HSE06 on r²SCAN geometries gives an O atom (bonded to 1 In, 2 Ga and 1 Zn; 3.53 Å from the defect) at an O vacancy holding one H (charge +1; as H on metal; the missing O was bonded to 1 In, 1 Ga and 1 Zn; nearest metals Ga at 1.7 Å, Zn at 2.1 Å, In at 2.3 Å, Zn at 2.8 Å and Zn at 3.0 Å) in amorphous InGaZnO4 (remark: such values missed their lab check; a learned potential made the glass) a C_Q (e²qQ/h) of ¹⁷O of -3.51 MHz.